mBEEF run on tetragonal YNiHgSi2 (space group I-4m2, No. 119) finished: formation energy = -0.4 eV atom⁻¹
LDA run on Cs4Na3LiSe4 (space group I-42m) finished: formation energy = -1.3 eV atom⁻¹
HSE06 run on tetragonal ZrTi3C4 (space group I4/mmm, No. 139) finished: formation energy = -0.9 eV atom⁻¹
PET-OMat-S+D3(BJ) (machine-learned potential) run on monoclinic Sr2Ca2Mg2As3P (space group Cm, No. 8) finished: formation energy = -1.1 eV atom⁻¹
r²SCAN run on tetragonal LaBi2O4I (space group P4/mmm, No. 123) finished: formation energy = -2.1 eV atom⁻¹
RPA@r²SCAN run on hexagonal Be2Ta (space group P6/mmm, No. 191) finished: formation energy = -0.2 eV atom⁻¹
PBEsol run on tetragonal Hf2Sn (space group I4/mcm, No. 140) finished: formation energy = -0.3 eV atom⁻¹
r²SCAN+SOC run on Hg2ZnCd3Se6 (space group P1) (remark: doubtful: it includes the strain energy of another functional's geometry) finished: formation energy = -0.6 eV atom⁻¹
PET-OMat-S (machine-learned potential) run on trigonal In4Al2PSb5 (space group P3m1, No. 156) finished: formation energy = -0.1 eV atom⁻¹
r²SCAN+D3(BJ) run on K2Bi2O2SSe (space group P4mm) finished: formation energy = -0.9 eV atom⁻¹
SCAN run on rhombohedral MgLa2SnO6 (space group R-3, No. 148) finished: formation energy = -3.2 eV atom⁻¹
SG4 run on tetragonal BeZn3Se4 (space group I-42m, No. 121) finished: formation energy = -0.7 eV atom⁻¹
PET-OMat-S (machine-learned potential) run on cubic NbLiCu4 (space group F-43m, No. 216) finished: formation energy = 0.1 eV atom⁻¹
PET-OMat-S (machine-learned potential) run on Zr5Co (space group P4/mmm) finished: formation energy = -0.1 eV atom⁻¹
HSE06 run on trigonal MgTlO6I (space group P312, No. 149) finished: formation energy = -0.9 eV atom⁻¹
PET-OMat-S (machine-learned potential) run on orthorhombic In3Ga2PAs4 (space group Imm2, No. 44) finished: formation energy = -0.3 eV atom⁻¹
TPSS run on tetragonal W2MoPt (space group P4/mmm, No. 123) (remark: doubtful: it includes the strain energy of another functional's geometry) finished: formation energy = 0.0 eV atom⁻¹
r²SCAN run on hexagonal CsGdO2 (space group P6_3/mmc, No. 194) finished: formation energy = -2.8 eV atom⁻¹
r²SCAN+SOC run on tetragonal Ti3TaIn2 (space group P4/mmm, No. 123) finished: formation energy = -0.2 eV atom⁻¹
OFR2 run on orthorhombic Na2PdF3Br (space group Amm2, No. 38) finished: formation energy = -1.8 eV atom⁻¹
PET-OMat-S (machine-learned potential) run on monoclinic Y2SeS2 (space group C2/c, No. 15) finished: formation energy = -2.0 eV atom⁻¹
MACE-MPA-0 (machine-learned potential) run on tetragonal YRu2GeSi (space group I4mm, No. 107) finished: formation energy = -0.8 eV atom⁻¹
PET-OMat-S (machine-learned potential) run on rhombohedral In2Ga2P3As (space group R3m, No. 160) finished: formation energy = -0.3 eV atom⁻¹
PBEsol run on monoclinic Ti2MoGeSi5 (space group C2, No. 5) finished: formation energy = -0.6 eV atom⁻¹
HSE06 run on tetragonal Y2SbO2 (space group I4/mmm, No. 139) finished: formation energy = -2.9 eV atom⁻¹
BLYP run on tetragonal InTiAl2Sb4 (space group I-4, No. 82) (remark: doubtful: it includes the strain energy of another functional's geometry) finished: formation energy = -0.2 eV atom⁻¹
HSE06 run on tetragonal MoAu3Zn2 (space group P4/mmm, No. 123) (remark: doubtful: it includes the strain energy of another functional's geometry) finished: formation energy = 0.0 eV atom⁻¹
HSE06 run on rhombohedral CaPt5Bi6 (space group R32, No. 155) finished: formation energy = -0.2 eV atom⁻¹
MS-B86bl run on CsSnTeS2 (space group P1) finished: formation energy = -0.6 eV atom⁻¹
HSE06 run on Tl4SbAsBi2 (space group I-4) finished: formation energy = 0.1 eV atom⁻¹
HSE06 run on tetragonal CaPdGa6 (space group P4/mmm, No. 123) finished: formation energy = -0.5 eV atom⁻¹
HSE06 run on trigonal Pt2SSe2Te (space group P3m1, No. 156) (remark: doubtful: it includes the strain energy of another functional's geometry) finished: formation energy = -0.4 eV atom⁻¹